{"formula": "Sr3CuZnP3", "sg": "R3", "xc": "r²SCAN+rVV10", "total magnetic moment per atom [Bohr magnetons per atom]": 0.00}
{"formula": "monoclinic LiSbS2", "sg": "C2/m", "xc": "HSE06", "calculated energy band gap [eV]": 2.18}
{"formula": "cubic RbBaHfTaO6", "sg": "F-43m", "xc": "r2SCAN", "mean atomic volume [Å3/atom]": 13.9}
{"formula": "orthorhombic VCr2GeB4", "sg": "Pmmm", "case": "treated as non-magnetic", "xc": "r2SCAN", "mass per unit volume [g/cm³]": 6.45, "cohesive energy [eV/atom]": 5.38, "density of states at the Fermi energy [per eV per atom]": 0.395}
{"formula": "BaPtIn2", "sg": "Cmcm", "xc": "r2SCAN", "mean atomic volume [Å3/atom]": 27.1}
{"formula": "scheelite-type BaWO4", "sg": "I41/a", "xc": "PBE, from the elastic constants", "polycrystalline P-wave velocity VP [km/s]": 3.76, "polycrystalline shear wave velocity vs [km/s]": 1.96, "Debye temperature θD calculated from elastic constants [K]": 250}
{"formula": "KNaNi2O4", "sg": "Cmcm", "xc": "r²SCAN+U", "mean atomic volume [Å3/atom]": 10.8}
{"formula": "tetragonal Rb2CuMnF6", "sg": "I4/mmm", "xc": "r²SCAN+U", "total magnetic moment per atom [Bohr magnetons per atom]": 0.40}
{"formula": "Cs2AgAlC6", "sg": "Amm2", "xc": "r2SCAN", "mean atomic volume [Å3/atom]": 22.8}
{"formula": "orthorhombic TlCl", "sg": "Pnma", "xc": "r²SCAN+rVV10", "incompressibility [GPa]": 23, "observed": "TlCl (Pm-3m): bulk modulus 23.8 GPa"}
{"formula": "cubic PmHg6Zn", "sg": "Fm-3m", "xc": "r2SCAN", "mean atomic volume [Å3/atom]": 24.5}
{"formula": "orthorhombic NaOH", "sg": "P212121", "xc": "PBE", "modulus of elasticity in shear [GPa]": 12.5, "elastic modulus (E) [GPa]": 31}
{"formula": "orthorhombic HfSnSeS2", "sg": "Pnma", "xc": "r2SCAN", "mean atomic volume [Å3/atom]": 25.8}
{"formula": "monoclinic La2CoSnO6", "sg": "P21/c", "xc": "PBE", "mass per unit volume [g/cm³]": 6.83, "decomposition energy ΔEd (compound minus competing phases) [meV atom⁻¹]": 92, "cohesive energy [eV/atom]": 5.88}
{"formula": "tetragonal GaSbO4", "sg": "I41md", "xc": "GLLB-SC", "calculated difference between the direct and fundamental band gaps (GLLB-SC) [eV]": 0.00}
{"formula": "rhombohedral TiNiBe2", "sg": "R-3m", "xc": "r2SCAN", "mass per unit volume [g/cm³]": 4.80, "cohesive energy [eV/atom]": 4.58, "density of states at the Fermi energy [per eV per atom]": 0.59}